## Ni substituting for Mo in free-standing monolayer 2H-MoS₂
r2SCAN+rVV10 results
remark: not checked against measurements
neutral defect formation energy E_f with respect to fcc nickel and bcc molybdenum: 4.65 eV